Task: estimate the r2SCAN+D3(BJ) result for ReSSe in Pm.
Answer: formation energy from the elements -0.37 eV per atom

Task: estimate the GGA-PBEsol result for Pt6Ag2Zn in Fmmm (+1.2% biaxial strain in the (001) plane).
Answer: electronic density of states near the Fermi level (within about 0.2 eV) 0.956 states/eV per atom, strain energy 3.002 meV atom⁻¹ and mean in-plane stress σ∥ (positive = tensile) 2.542 GPa

Q: What does HSE06 hybrid DFT give for Heusler Co2MnSi ((111)-plane biaxial strain: +2%)?
A: The electronic density of states near the Fermi level (within about 0.2 eV) is 0.237 states/eV per atom, the degree of spin polarisation around EF is 43.61 % and the largest local spin magnetic moment μ_spin is 3.489 μB.
Experimentally, unstrained Co2MnSi (L21, Fm-3m) has an ordered moment of 3.6 μB (for Mn).

Q: What does WC give for In2SnS in I-42d (+4.5% biaxial strain in the (001) plane, other dimensions held)?
A: The strain energy is 31.45 meV atom⁻¹ and the mean in-plane stress σ∥ (positive = tensile) is 3.216 GPa.